We ran r2SCAN+D3(BJ) on C2H2N6O4 in P21/c and found that its calculated smallest direct gap is 3.470 eV.

When IrKTe$_2$ in P$\bar{3}$m1 is calculated with SevenNet-0 (machine-learned potential), the lowest optical phonon at the zone centre (negative if imaginary) is 64.05 cm⁻¹.

When AlPtV in P6$_3$/mmc (at the lattice parameters of MnPtAl) is calculated with r²SCAN, the mean distance to the nearest neighbour is 2.583 Å and the mean distance from the V site to its 14 nearest neighbours is 2.838 Å.

When Nb$_7$Ta$_2$ in C2/m is calculated with r²SCAN (remark: doubtful: the k-mesh, or the interpolation on it, may be too coarse), the lattice constant a is 13.74 Å, the lattice constant b is 4.659 Å and the lattice constant c is 5.442 Å.

We ran HSE06 on AuHfSi$_2$ in P4/nmm and found that its lowest optical phonon at the zone centre (negative if imaginary) is -42.48 cm⁻¹.

We ran r²SCAN on Y5Mo2O12 in C2/m and found that its net magnetic moment is 0.1 μB per atom.

We ran PET-OMat-S (machine-learned potential) on Br$_2$Cl$_2$CsY in R3m and found that its formation energy is -2.1 eV per atom.

We ran DD-r2SCANH on ClCs$_2$F$_3$Pd in Amm2 and found that its calculated band gap is 6.6 eV.

When Al$_3$As$_3$InSb in P3m1 is calculated with PET-MAD-S 1.6 (machine-learned potential), the volume is 26 Å³ per atom.

When O$_3$PdSr in P6$_3$/mmc is calculated with HSE06, the calculated band gap is 3.2 eV.

When BaSrHgSn in F-43m is calculated with BEEF-vdW, the volume is 37 Å³ per atom.

We ran PET-OMat-S (machine-learned potential) on NiPdS$_4$Sr$_2$ in C2/m and found that its volume is 23 Å³ per atom.